Relaxed structures from a DFT study of the etch step (*Si)3Si(OH) + HF(g) → (*Si)2SiF(OH) + *SiH (HF breaking the Si-Si back bond) on Si(111), with one OH on each top Si atom

They can include metastable forms, forms that only their symmetry keeps from distorting, and reference structures, such as a clean host or a free molecule. Many lattices were held, and may come from another functional. Learned potentials proposed many of the starting structures, and made any amorphous part.

A slab (1 F, 19 H, 9 O and 54 Si atoms), relaxed in r2SCAN+rVV10 with the first 27 atoms held:
83
Lattice="11.531 0 0 -5.7655 9.9861 0 0 0 25" pbc="T T F"
H 1.922 1.11 6
H 5.765 1.11 6
H 9.609 1.11 6
H 0 4.439 6
H 3.843 4.439 6
H 7.687 4.439 6
H -1.922 7.767 6
H 1.922 7.767 6
H 5.765 7.767 6
Si 1.922 1.11 7.495
Si 5.765 1.11 7.495
Si 9.609 1.11 7.495
Si 0 4.438 7.495
Si 3.844 4.438 7.495
Si 7.687 4.438 7.495
Si -1.922 7.767 7.495
Si 1.922 7.767 7.495
Si 5.766 7.767 7.495
Si 0 0 8.28
Si 3.844 0 8.28
Si 7.687 0 8.28
Si -1.922 3.329 8.28
Si 1.922 3.329 8.28
Si 5.766 3.329 8.28
Si -3.844 6.657 8.28
Si 0 6.657 8.28
Si 3.844 6.657 8.28
Si 0.002 0.006 10.627
Si 3.853 0.008 10.633
Si 7.689 0.004 10.63
Si 1.919 3.316 10.628
Si 5.766 3.327 10.634
Si 9.608 3.319 10.635
Si -3.841 6.657 10.619
Si -0.011 6.662 10.616
Si 3.847 6.662 10.62
Si 0 2.216 11.442
Si 3.845 2.226 11.442
Si 7.683 2.217 11.439
Si -1.925 5.542 11.4
Si 1.914 5.547 11.358
Si 5.768 5.551 11.403
Si -3.837 8.876 11.388
Si 0.008 8.874 11.415
Si 3.848 8.879 11.405
Si -1.936 5.52 13.746
Si 1.88 5.53 13.687
Si -3.823 8.854 13.726
Si 0.003 2.189 13.81
Si 3.84 2.208 13.814
Si 7.672 2.192 13.805
Si 5.773 5.542 13.754
Si 0.013 8.851 13.77
Si 3.86 8.856 13.753
Si -0.015 4.419 14.535
Si 3.811 4.472 14.466
Si -1.913 7.729 14.525
Si 1.949 7.718 14.511
Si 5.794 7.756 14.527
Si 1.928 1.052 14.571
Si 5.751 1.064 14.588
Si 9.599 1.07 14.56
Si 7.68 4.414 14.551
O 1.942 0.814 16.215
O 5.708 0.879 16.237
O 9.582 0.894 16.219
O 0.011 4.396 16.201
O 7.69 4.351 16.215
O 3.733 4.578 16.172
O 2.022 7.478 16.171
O -1.913 7.598 16.191
O 5.832 7.668 16.192
H 3.359 5.403 16.517
H -0.15 5.247 16.627
H 6.013 8.505 16.639
H 5.183 1.522 16.743
H 9.519 1.708 16.731
H 7.659 5.204 16.664
H 2.164 8.273 16.699
H -1.863 8.437 16.665
H 2.421 1.467 16.753
H 3.739 3.403 16.986
F 3.767 2.509 17.425

A slab (1 F, 19 H, 9 O and 54 Si atoms), relaxed in r2SCAN+rVV10 with the first 27 atoms held:
83
Lattice="11.531 0 0 -5.7655 9.9861 0 0 0 25" pbc="T T F"
H 1.922 1.11 6
H 5.765 1.11 6
H 9.609 1.11 6
H 0 4.439 6
H 3.843 4.439 6
H 7.687 4.439 6
H -1.922 7.767 6
H 1.922 7.767 6
H 5.765 7.767 6
Si 1.922 1.11 7.495
Si 5.765 1.11 7.495
Si 9.609 1.11 7.495
Si 0 4.438 7.495
Si 3.844 4.438 7.495
Si 7.687 4.438 7.495
Si -1.922 7.767 7.495
Si 1.922 7.767 7.495
Si 5.766 7.767 7.495
Si 0 0 8.28
Si 3.844 0 8.28
Si 7.687 0 8.28
Si -1.922 3.329 8.28
Si 1.922 3.329 8.28
Si 5.766 3.329 8.28
Si -3.844 6.657 8.28
Si 0 6.657 8.28
Si 3.844 6.657 8.28
Si -0.005 0.007 10.632
Si 7.69 0.006 10.631
Si -1.913 3.326 10.636
Si 1.908 3.335 10.638
Si 5.781 3.32 10.619
Si -3.834 6.656 10.618
Si 0.001 6.662 10.624
Si 3.841 6.673 10.625
Si -1.934 9.968 10.619
Si 3.845 2.215 11.367
Si 7.696 2.22 11.432
Si -1.914 5.547 11.41
Si 5.764 5.545 11.36
Si 1.927 5.562 11.419
Si -3.861 8.868 11.419
Si -0.002 8.883 11.402
Si 3.845 8.885 11.43
Si 0.004 2.216 11.456
Si 3.849 1.907 13.682
Si 5.833 5.542 13.687
Si -0.041 8.892 13.744
Si 0.034 2.206 13.824
Si 7.708 2.214 13.789
Si -1.902 5.534 13.758
Si 1.858 5.633 13.774
Si -3.872 8.819 13.77
Si 3.848 8.877 13.787
H 3.566 3.335 14.279
Si 1.907 1.003 14.621
Si 5.82 1.08 14.611
Si 9.625 1.101 14.582
Si 0.008 4.428 14.586
Si 7.716 4.427 14.557
Si -1.937 7.74 14.551
Si 5.755 7.716 14.556
Si 1.881 7.838 14.552
Si 3.861 4.871 14.682
O 2.071 0.941 16.241
O 5.761 0.98 16.238
O 9.565 0.953 16.229
O -0.008 4.346 16.238
O 7.714 4.375 16.21
O -1.964 7.616 16.206
O 5.848 7.59 16.204
O 1.851 7.731 16.207
O 3.975 4.829 16.279
H 2.715 1.597 16.642
H 5.197 7.015 16.63
H 5.102 1.605 16.668
H 3.948 3.865 16.707
H 0.138 5.165 16.727
H 7.77 5.221 16.67
H -2.178 8.423 16.692
H 1.788 8.564 16.692
H 9.593 1.76 16.755
F 3.907 2.53 17.002

A slab (1 F, 19 H, 9 O and 54 Si atoms), relaxed in r2SCAN+rVV10 with the first 27 atoms held:
83
Lattice="11.531 0 0 -5.7655 9.9861 0 0 0 25" pbc="T T F"
H 1.922 1.11 6
H 5.765 1.11 6
H 9.609 1.11 6
H 0 4.439 6
H 3.843 4.439 6
H 7.687 4.439 6
H -1.922 7.767 6
H 1.922 7.767 6
H 5.765 7.767 6
Si 1.922 1.11 7.495
Si 5.765 1.11 7.495
Si 9.609 1.11 7.495
Si 0 4.438 7.495
Si 3.844 4.438 7.495
Si 7.687 4.438 7.495
Si -1.922 7.767 7.495
Si 1.922 7.767 7.495
Si 5.766 7.767 7.495
Si 0 0 8.28
Si 3.844 0 8.28
Si 7.687 0 8.28
Si -1.922 3.329 8.28
Si 1.922 3.329 8.28
Si 5.766 3.329 8.28
Si -3.844 6.657 8.28
Si 0 6.657 8.28
Si 3.844 6.657 8.28
Si 7.689 0.007 10.63
Si 11.524 0.009 10.629
Si -1.911 3.328 10.636
Si 1.911 3.333 10.639
Si 5.779 3.322 10.623
Si -3.837 6.65 10.62
Si 0.002 6.66 10.624
Si 3.843 6.673 10.627
Si -1.931 9.965 10.615
Si 3.847 2.209 11.368
Si 7.697 2.222 11.426
Si -1.913 5.548 11.417
Si 5.762 5.544 11.38
Si 1.93 5.561 11.417
Si -3.861 8.867 11.401
Si -0.001 8.881 11.4
Si 3.843 8.886 11.429
Si 0.005 2.217 11.457
Si 3.849 1.908 13.686
Si 5.833 5.552 13.715
Si -3.873 8.826 13.744
Si -0.046 8.899 13.742
Si 0.034 2.211 13.826
Si 7.709 2.221 13.781
Si -1.897 5.54 13.768
Si 1.864 5.64 13.771
Si 3.84 8.886 13.786
H 3.558 3.354 14.226
Si -1.948 7.753 14.548
Si 1.905 1 14.616
Si 5.826 1.087 14.61
Si 9.623 1.109 14.581
Si 0.019 4.435 14.59
Si 7.722 4.428 14.565
Si 5.757 7.742 14.551
Si 1.872 7.844 14.551
Si 3.856 4.869 14.696
O 2.068 0.905 16.236
O 5.792 0.981 16.237
O 9.557 0.963 16.227
O 7.732 4.345 16.217
O 0.017 4.356 16.242
O -2.002 7.662 16.204
O 1.837 7.734 16.207
O 5.883 7.681 16.2
O 3.928 4.779 16.29
H 2.715 1.553 16.646
H 5.115 1.582 16.675
H 9.539 1.773 16.749
H 3.922 3.812 16.707
H 0.265 5.15 16.729
H 7.799 5.18 16.695
H 5.165 7.256 16.685
H -2.31 8.454 16.663
H 1.668 8.554 16.688
F 3.904 2.477 17.007

A slab (1 F, 19 H, 9 O and 54 Si atoms), relaxed in r2SCAN+rVV10 with the first 27 atoms held:
83
Lattice="11.531 0 0 -5.7655 9.9861 0 0 0 25" pbc="T T F"
H 1.922 1.11 6
H 5.765 1.11 6
H 9.609 1.11 6
H 0 4.439 6
H 3.843 4.439 6
H 7.687 4.439 6
H -1.922 7.767 6
H 1.922 7.767 6
H 5.765 7.767 6
Si 1.922 1.11 7.495
Si 5.765 1.11 7.495
Si 9.609 1.11 7.495
Si 0 4.438 7.495
Si 3.844 4.438 7.495
Si 7.687 4.438 7.495
Si -1.922 7.767 7.495
Si 1.922 7.767 7.495
Si 5.766 7.767 7.495
Si 0 0 8.28
Si 3.844 0 8.28
Si 7.687 0 8.28
Si -1.922 3.329 8.28
Si 1.922 3.329 8.28
Si 5.766 3.329 8.28
Si -3.844 6.657 8.28
Si 0 6.657 8.28
Si 3.844 6.657 8.28
Si -0.007 0.017 10.628
Si 7.694 0.011 10.629
Si -1.913 3.339 10.626
Si 1.928 3.329 10.631
Si 5.761 3.327 10.619
Si 0.029 6.64 10.644
Si 7.654 6.635 10.643
Si 3.843 6.669 10.646
Si -1.927 9.917 10.579
Si 3.849 2.139 11.274
Si 0.006 2.233 11.432
Si 7.691 2.237 11.398
Si -1.922 5.562 11.399
Si -3.86 8.869 11.387
Si 0.007 8.873 11.391
Si 3.847 8.893 11.437
Si 1.958 5.537 11.489
Si 5.726 5.528 11.48
Si 3.865 2.156 13.574
Si 7.709 2.272 13.743
H 3.858 3.647 13.661
Si -1.925 5.592 13.743
Si -3.818 8.965 13.725
Si -0.054 8.957 13.734
Si 0.014 2.267 13.795
Si 3.86 8.922 13.798
Si 1.908 5.626 13.88
Si 5.778 5.628 13.859
Si 1.972 1.181 14.52
Si 5.781 1.181 14.498
Si -1.948 7.804 14.53
Si 1.857 7.89 14.506
Si 9.614 1.158 14.559
Si -0.028 4.482 14.58
Si 7.703 4.474 14.558
Si 5.847 7.869 14.56
Si 3.85 5.126 15.151
F 3.876 3.73 15.997
O 2.132 1.082 16.171
O 5.761 1.065 16.161
O 9.545 1.074 16.218
O 7.748 4.327 16.222
O -0.11 4.359 16.242
O -1.992 7.659 16.191
O 1.791 7.85 16.198
O 6.041 7.886 16.207
O 3.882 6.192 16.423
H 2.501 1.868 16.591
H 5.871 1.899 16.634
H 3.109 6.784 16.552
H 5.347 7.352 16.635
H 1.65 8.703 16.628
H 9.684 1.906 16.686
H -0.269 5.186 16.713
H 7.825 5.161 16.701
H -2.395 8.398 16.663

A slab (1 F, 19 H, 9 O and 54 Si atoms), relaxed in r2SCAN+rVV10 with the first 27 atoms held:
83
Lattice="11.531 0 0 -5.7655 9.9861 0 0 0 25" pbc="T T F"
H 1.922 1.11 6
H 5.765 1.11 6
H 9.609 1.11 6
H 0 4.439 6
H 3.843 4.439 6
H 7.687 4.439 6
H -1.922 7.767 6
H 1.922 7.767 6
H 5.765 7.767 6
Si 1.922 1.11 7.495
Si 5.765 1.11 7.495
Si 9.609 1.11 7.495
Si 0 4.438 7.495
Si 3.844 4.438 7.495
Si 7.687 4.438 7.495
Si -1.922 7.767 7.495
Si 1.922 7.767 7.495
Si 5.766 7.767 7.495
Si 0 0 8.28
Si 3.844 0 8.28
Si 7.687 0 8.28
Si -1.922 3.329 8.28
Si 1.922 3.329 8.28
Si 5.766 3.329 8.28
Si -3.844 6.657 8.28
Si 0 6.657 8.28
Si 3.844 6.657 8.28
Si -0.002 0.004 10.62
Si 3.854 0.004 10.616
Si 7.687 -0.001 10.619
Si -1.925 3.334 10.627
Si 1.923 3.333 10.629
Si 5.758 3.336 10.633
Si 0.003 6.646 10.634
Si 7.691 6.645 10.629
Si 3.845 6.656 10.635
Si -0.002 2.222 11.401
Si 3.838 2.216 11.415
Si 7.683 2.218 11.391
Si -1.92 5.545 11.444
Si 1.929 5.546 11.439
Si 5.767 5.553 11.443
Si -3.835 8.875 11.361
Si 0.004 8.87 11.396
Si 3.844 8.88 11.404
Si -0.01 2.2 13.748
Si 7.673 2.197 13.731
Si -3.802 8.861 13.692
Si 0.014 8.85 13.74
Si 3.836 2.196 13.769
Si -1.923 5.518 13.812
Si 1.939 5.522 13.803
Si 5.773 5.537 13.815
Si 3.836 8.874 13.756
Si 1.902 1.065 14.511
Si 5.761 1.071 14.523
Si 9.592 1.102 14.53
Si 1.929 7.745 14.549
Si -1.904 7.751 14.537
Si 5.798 7.803 14.468
Si 0.013 4.399 14.558
Si 3.86 4.395 14.587
Si 7.684 4.382 14.575
O 1.823 0.836 16.172
O 5.761 0.927 16.188
O 9.562 1.016 16.195
O 0.026 4.216 16.216
O 3.89 4.215 16.236
O 7.669 4.153 16.221
O -1.919 7.735 16.202
O 1.914 7.683 16.213
O 5.88 7.901 16.174
H 6.25 8.726 16.523
H 9.429 1.86 16.646
H -1.736 8.584 16.623
H 1.704 1.637 16.696
H 5.746 1.762 16.672
H 4.412 4.855 16.747
H 0.08 5.029 16.732
H 1.948 8.536 16.662
H 7.174 4.798 16.754
H 5.857 6.729 16.99
F 5.82 5.836 17.43

A slab (1 F, 19 H, 9 O and 54 Si atoms), relaxed in r2SCAN+rVV10 with the first 27 atoms held:
83
Lattice="11.531 0 0 -5.7655 9.9861 0 0 0 25" pbc="T T F"
H 1.922 1.11 6
H 5.765 1.11 6
H 9.609 1.11 6
H 0 4.439 6
H 3.843 4.439 6
H 7.687 4.439 6
H -1.922 7.767 6
H 1.922 7.767 6
H 5.765 7.767 6
Si 1.922 1.11 7.495
Si 5.765 1.11 7.495
Si 9.609 1.11 7.495
Si 0 4.438 7.495
Si 3.844 4.438 7.495
Si 7.687 4.438 7.495
Si -1.922 7.767 7.495
Si 1.922 7.767 7.495
Si 5.766 7.767 7.495
Si 0 0 8.28
Si 3.844 0 8.28
Si 7.687 0 8.28
Si -1.922 3.329 8.28
Si 1.922 3.329 8.28
Si 5.766 3.329 8.28
Si -3.844 6.657 8.28
Si 0 6.657 8.28
Si 3.844 6.657 8.28
Si -0.005 0.008 10.627
Si 1.918 3.327 10.623
Si 5.767 3.327 10.63
Si 9.607 3.325 10.632
Si 7.686 6.645 10.631
Si -0.009 6.658 10.619
Si 3.859 6.666 10.63
Si -1.916 9.983 10.617
Si 1.929 9.979 10.634
Si -0.001 2.223 11.428
Si 3.841 2.215 11.396
Si 7.685 2.212 11.42
Si -1.919 5.541 11.422
Si 5.765 5.54 11.443
Si 1.925 5.557 11.363
Si -3.843 8.876 11.369
Si 0.002 8.872 11.409
Si 3.854 8.878 11.444
Si 3.85 2.208 13.743
Si 1.906 5.567 13.695
Si -3.826 8.886 13.699
Si -0.001 2.218 13.789
Si 7.686 2.216 13.775
Si -1.919 5.55 13.779
Si 5.778 5.544 13.817
Si 0.008 8.875 13.76
Si 3.871 8.868 13.813
Si 1.937 1.101 14.524
Si 5.768 1.104 14.545
Si 0.023 4.447 14.533
Si 3.803 4.438 14.466
Si -1.924 7.784 14.525
Si 1.928 7.754 14.537
Si 9.602 1.106 14.566
Si 7.71 4.425 14.583
Si 5.834 7.781 14.562
O 9.574 1.035 16.232
O 2.076 1.106 16.188
O 5.807 1.116 16.21
O 0.171 4.418 16.199
O 3.716 4.45 16.174
O 7.831 4.408 16.237
O 1.89 7.577 16.196
O -1.912 7.865 16.193
O 6.102 7.875 16.203
H 5.016 0.765 16.638
H 2.846 4.269 16.557
H 0.007 5.263 16.636
H -2.773 7.711 16.602
H 1.375 0.643 16.664
H 9.295 1.844 16.678
H 7.044 4.662 16.746
H 5.765 7.14 16.744
H 1.909 8.397 16.704
H 4.735 5.038 16.978
F 5.523 5.467 17.414

A slab (1 F, 19 H, 9 O and 54 Si atoms), relaxed in r2SCAN+rVV10 with the first 27 atoms held:
83
Lattice="11.531 0 0 -5.7655 9.9861 0 0 0 25" pbc="T T F"
H 1.922 1.11 6
H 5.765 1.11 6
H 9.609 1.11 6
H 0 4.439 6
H 3.843 4.439 6
H 7.687 4.439 6
H -1.922 7.767 6
H 1.922 7.767 6
H 5.765 7.767 6
Si 1.922 1.11 7.495
Si 5.765 1.11 7.495
Si 9.609 1.11 7.495
Si 0 4.438 7.495
Si 3.844 4.438 7.495
Si 7.687 4.438 7.495
Si -1.922 7.767 7.495
Si 1.922 7.767 7.495
Si 5.766 7.767 7.495
Si 0 0 8.28
Si 3.844 0 8.28
Si 7.687 0 8.28
Si -1.922 3.329 8.28
Si 1.922 3.329 8.28
Si 5.766 3.329 8.28
Si -3.844 6.657 8.28
Si 0 6.657 8.28
Si 3.844 6.657 8.28
Si 3.852 0.005 10.623
Si 11.521 0.004 10.62
Si -1.901 3.339 10.627
Si 1.92 3.331 10.632
Si 5.755 3.335 10.627
Si 7.692 6.637 10.62
Si -0.006 6.664 10.641
Si 3.842 6.658 10.63
Si 1.92 9.973 10.622
Si 7.697 2.219 11.34
Si -3.844 8.867 11.334
Si 0.009 2.214 11.432
Si 3.837 2.219 11.427
Si 1.919 5.551 11.417
Si 5.764 5.552 11.424
Si -0.002 8.886 11.443
Si 3.843 8.875 11.421
Si -1.921 5.548 11.454
Si -3.848 8.839 13.648
Si 7.734 2.207 13.661
Si 0.029 2.198 13.797
Si 3.834 2.216 13.792
Si -1.918 5.535 13.829
Si 1.927 5.536 13.768
Si 5.76 5.533 13.782
Si 0 8.875 13.814
Si 3.85 8.853 13.779
Si 1.94 1.012 14.53
Si 9.619 1.09 14.526
Si 5.816 1.151 14.476
Si 7.672 4.38 14.523
Si -1.959 7.78 14.545
Si 5.797 7.759 14.53
Si 0.023 4.416 14.571
Si 3.84 4.438 14.585
Si 1.926 7.744 14.563
O 1.946 0.68 16.168
O 9.528 1.027 16.194
O 5.944 1.348 16.187
O 7.575 4.057 16.171
O 0.056 4.296 16.232
O 3.868 4.513 16.233
O 1.901 7.603 16.219
O 5.907 7.748 16.191
O -2.08 7.81 16.205
H 6.62 2.007 16.422
H -2.587 8.557 16.549
H 6.058 8.612 16.595
H 2.497 1.252 16.731
H 9.774 1.838 16.656
H 3.817 3.685 16.736
H 7.357 4.808 16.736
H 0.343 5.083 16.711
H 2.163 8.376 16.731
H 4.783 1.692 16.933
F 3.956 2.015 17.408

A slab (1 F, 19 H, 9 O and 54 Si atoms), relaxed in r2SCAN+rVV10 with the first 27 atoms held:
83
Lattice="11.531 0 0 -5.7655 9.9861 0 0 0 25" pbc="T T F"
H 1.922 1.11 6
H 5.765 1.11 6
H 9.609 1.11 6
H 0 4.439 6
H 3.843 4.439 6
H 7.687 4.439 6
H -1.922 7.767 6
H 1.922 7.767 6
H 5.765 7.767 6
Si 1.922 1.11 7.495
Si 5.765 1.11 7.495
Si 9.609 1.11 7.495
Si 0 4.438 7.495
Si 3.844 4.438 7.495
Si 7.687 4.438 7.495
Si -1.922 7.767 7.495
Si 1.922 7.767 7.495
Si 5.766 7.767 7.495
Si 0 0 8.28
Si 3.844 0 8.28
Si 7.687 0 8.28
Si -1.922 3.329 8.28
Si 1.922 3.329 8.28
Si 5.766 3.329 8.28
Si -3.844 6.657 8.28
Si 0 6.657 8.28
Si 3.844 6.657 8.28
Si 0.002 0.006 10.626
Si 3.846 0.007 10.632
Si 7.687 0.005 10.628
Si 1.922 3.322 10.631
Si 5.767 3.323 10.633
Si 9.609 3.319 10.635
Si -3.839 6.657 10.618
Si -0.006 6.658 10.618
Si 3.844 6.662 10.62
Si 0.003 2.217 11.438
Si 3.845 2.224 11.442
Si 7.686 2.217 11.441
Si -1.922 5.542 11.4
Si 1.919 5.549 11.382
Si 5.77 5.55 11.388
Si -3.843 8.874 11.396
Si 0.003 8.874 11.402
Si 3.845 8.88 11.402
Si -1.924 5.521 13.747
Si 1.896 5.538 13.722
Si 5.786 5.54 13.732
Si -3.838 8.854 13.739
Si -0.001 8.854 13.748
Si 0.009 2.191 13.802
Si 3.844 2.205 13.814
Si 7.68 2.192 13.808
Si 3.847 8.857 13.751
Si -0.004 4.417 14.542
Si 7.69 4.418 14.546
Si 3.84 4.467 14.468
Si -1.92 7.733 14.521
Si 1.925 7.74 14.519
Si 5.772 7.746 14.521
Si 1.93 1.057 14.576
Si 5.758 1.059 14.58
Si 9.611 1.071 14.558
O 1.944 0.841 16.222
O 5.735 0.852 16.227
O 9.614 0.893 16.217
O 0.004 4.37 16.206
O 7.687 4.376 16.21
O 3.829 4.534 16.176
O -1.923 7.606 16.188
O 1.95 7.576 16.184
O 5.764 7.611 16.187
H -0.046 5.229 16.644
H 7.722 5.237 16.645
H 3.764 5.414 16.571
H 9.626 1.709 16.73
H -1.922 8.447 16.66
H 1.95 8.405 16.679
H 5.807 8.447 16.667
H 2.445 1.483 16.752
H 5.222 1.488 16.752
H 3.822 3.366 17.001
F 3.823 2.477 17.448
